First-principles data

HSE06 predicts that C on N's site next to Zr on Al's site in wurtzite AlN (P63mc) (charge -1, spin 1/2, about Cs symmetry, nucleus: Al with 4 N at 1.86 to 1.91 Å, 3.01 Å from the atom with the most spin) (remark: the isotropic part lacks core polarization) has an isotropic ²⁷Al hyperfine coupling a of 27.9 MHz and an axial ²⁷Al hyperfine coupling b (A∥ = a + 2b) of -0.41 MHz.